## Ga2Sr3P4(110) slab (space group #15), terminated by GaP over Sr
DFT-r2SCAN results
E_surf: 0.7 J/m2

## MoLa3N5(101) slab (space group #140), terminated by half a layer of N over La
DFT-r2SCAN results
E_surf: 0.9 J/m2

## TaCaO2N(100) slab (space group #26), terminated by half a layer of CaO over O
DFT-r2SCAN results
E_surf: 1.6 J/m2

## Ga4Al5 (space group Cmmm), (100) surface, ending in Ga2Al over 3 Al
DFT-r2SCAN results
E_surf: 0.7 J/m2

## Al2Ga2Ca(001) slab (space group #139), terminated by half a layer of Ca over Ga
DFT-r2SCAN results
E_surf: 0.9 J/m2

## CuSbS3(11-20) slab (space group #148), terminated by S over 2 S and Cu2Sb2
r2SCAN+rVV10 results
E_surf: 0.6 J/m2

## BaNi2Al5 (space group Immm), (011) surface, ending in half a plane of Ba over Al
DFT-r2SCAN results
E_surf: 1.3 J/m2

## γ-MoCuO4(010) slab, terminated by O over MoO, Cu, O, O and O
DFT-r2SCAN results
E_surf: 0.5 J/m2

## Sn2NdBaS6(010) slab (space group #26), terminated by S over S and Ba
DFT-r2SCAN results
E_surf: 0.5 J/m2

## La3FeSiS7 (space group P63), (11-20) surface, ending in half a plane of Fe2Si2S2 over 2 S
DFT-r2SCAN results
E_surf: 0.8 J/m2

## Y5Si4(100) slab (space group #62), terminated by Si over 2 Y
DFT-r2SCAN results
E_surf: 1.1 J/m2

## ordered InTe0.75Se0.25(121) slab (space group #13), terminated by In4Te3Se over In4Te3Se
r2SCAN+rVV10 results
E_surf: 0.4 J/m2

## YFeSi (space group P4/nmm), (001) surface, ending in Y over Si
DFT-r2SCAN results
E_surf: 0.8 J/m2

## ScPtSi (space group Pnma), (101) surface, ending in Sc2PtSi over Pt
DFT-r2SCAN results
E_surf: 1.5 J/m2

## CrAg2O2(01-11) slab (space group #164), terminated by O over Ag
DFT-r2SCAN results
E_surf: 1.0 J/m2

## Sr5Al9 (space group R-3m), (0001) surface, ending in half a plane of Sr over Al
DFT-r2SCAN results
E_surf: 0.6 J/m2

## Pd4S (space group P-421c), (101) surface, ending in half a plane of Pd over Pd
DFT-r2SCAN results
E_surf: 1.3 J/m2

## CoIn3 (space group P42/mnm), (100) surface, ending in half a plane of In over CoIn2
DFT-r2SCAN results
E_surf: 0.9 J/m2

## W2AgYO8(110) slab (space group #12), terminated by O over O and YAgO2
DFT-r2SCAN results
E_surf: 0.6 J/m2

## AuAgF5(011) slab (space group #2), terminated by F over F and AgAuF
DFT-r2SCAN results
E_surf: 0.2 J/m2

## CaBiO5P(001) slab (space group #2), terminated by O over Bi
DFT-r2SCAN results
E_surf: 0.9 J/m2

## Sn3Gd8O8(20-5) slab (space group #12), terminated by 2 O over O
DFT-r2SCAN results
E_surf: 0.9 J/m2

## C6H2Cl3OTl(20-1) slab (space group #15), terminated by HCl (out of TlHOCl) over C, C, Cl (out of HCl), C, C, H (out of HCl), C, C, TlO (out of TlHOCl) and Cl
r2SCAN+rVV10 results
E_surf: 0.2 J/m2

## ZrCu2F8(001) slab (space group #23), terminated by 2 F over Cu and 2 F
DFT-r2SCAN results
E_surf: 0.6 J/m2